ordered Hf₁.₅Zr₀.₅N [No. 164], point defect Nᵢ×, 36-atom cell by r2SCAN+SOC => density of states within about 0.4 eV of the Fermi energy 0.507 states/eV per atom
Sb₆S₄Te₅, point defect Vac_Sb× (site 5 of 6) in a sheet, 30-atom cell by HSE06 => theoretical largest Eg near the Fermi energy 0.735 eV, theoretical highest occupied to lowest unoccupied eigenvalue gap 0.000 eV
InAg₂BaSe₄ [No. 121], (100) facet, 7.2 Å film by HSE06 => density of states within about 0.2 eV of the Fermi energy 0.590 states/eV per atom
Ag₃Co₅ [No. 65] by EAM (force field) => Debye temperature ΘD from the average sound velocity 325.4 K
KP₂BiS₆ [No. 4], point defect Se_S (site 2 of 6), 1 in 24 by HSE06 => unit-cell parameter a 6.729 angstrom, length of lattice vector b 7.727 angstrom, cell length c 10.06 angstrom, mean nearest-neighbor distance dNN of the dopant site 2.182 angstrom, relative change in volume per atom 0.819 %
RhBa₂ [No. 136], (100) facet, 10.7 Å film by HSE06 => theoretical band gap 0.00 eV
Al₂IrRu₃Ta₂ [No. 99], (110) facet, 8.7 Å film by HISS (remark: doubtful: it includes the strain energy of another functional's geometry) => surface energy 2.41 J/m2
Ta2MnRu [P4/mmm], (110) surface, 6.5 Å film by LDA (VWN) => magnetic moment 0.00 Bohr magnetons per atom
Nb₃KRb₂O₉ [No. 156] by HSE06 => heat of formation -2.53 eV/atom
Ni₃Pd₂Co₃ [No. 156], point defect Fe_Ni (site 2 of 3), 16.7% Fe by LDA => density of states within about 0.4 eV of the Fermi energy 1.216 states/eV per atom, spin polarization around the Fermi energy -62.37 %, total spin magnetic moment of the cell 17.39 Bohr magnetons, largest on-site spin moment 2.630 Bohr magnetons
SnGe3SeSTe2 [Pm] by evGW0@r2SCAN (remark: doubtful: the k-points may have missed a band edge, or a crossing of bands) => theoretical band gap 0.28 eV
PtY₄Se₂S [No. 10], point defect Lu_Y (next to 1 Pt, 2 S and 3 Se), 1 in 16 by N12 => density of states within about 0.4 eV of the Fermi energy 0.546 states/eV per atom
8H-zinc sulphide, point defect I_S (site 4 of 4), 12.5% I by mBEEF => total spin magnetic moment of the cell 0.969 Bohr magnetons, largest on-site spin moment 0.273 Bohr magnetons
GaTaSc [No. 129], point defect Sn_Ga, 1 in 8 by r²SCAN => density of states within about 0.4 eV of the Fermi energy 0.567 states/eV per atom
FeU₂S₅ [No. 15] by BEEF-vdW => density of states within about 0.4 eV of the Fermi energy 1.214 states/eV per atom, spin polarization around the Fermi energy 80.15 %, largest on-site spin moment 1.842 Bohr magnetons
Al₃Ag [No. 129], (101) facet, 11.3 Å film by PET-OMAD-S (machine-learned potential) => surface energy 1.04 J/m2
AgCaF₄ [No. 88], (110) facet, 8.1 Å film by HSE06 (remark: doubtful: the cells may differ in a second way, such as a distortion that only some of them made, so their differences needn't come from the stated change) => theoretical Eg (direct) 0.858 eV
Bi₃GaAl₂Cd₃Te₃ [No. 8] by SevenNet-l3i5 (machine-learned potential) => S-wave velocity of the polycrystalline material 1.378 km s⁻¹, Debye temperature ΘD from the average sound velocity 141.2 K
BaLaAu2Sn2 [P-3m1], (11-20) surface, 7.2 Å film by GGA-PBEsol => density of states within about 0.2 eV of the Fermi energy 0.746 states/eV per atom
natrochalcite-type NaH₃Co₂Mo₂O₁₀, point defect Ga_Co, 1 in 4 by GGA-PBEsol => energy of substitution -2.39 eV
NiCs₂Cl₅ [No. 107] by HSE06 => unit-cell parameter a 7.407 angstrom, cell length c 10.10 angstrom, ρ_calc 3.009 g/cm³, average distance from each atom to its closest neighbor 2.582 angstrom, minimum distance between any two atoms 2.212 angstrom
Ga₅Ba₅Si [No. 187] by HSE06 => density of states within about 0.4 eV of the Fermi energy 0.324 states/eV per atom
AuNi₄Sc [No. 216], point defect Vac_Sc×, 24-atom cell, from the pure elements by r2SCAN+rVV10 => E_form 5.39 eV
ordered Sn₀.₅Ge₀.₅ [No. 160], point defect Vac_Sn× (site 4 of 7), 42-atom cell by r²SCAN => average outward breathing displacement of the defect's nearest neighbours -0.542 angstrom, greatest distance moved by any host atom 0.616 angstrom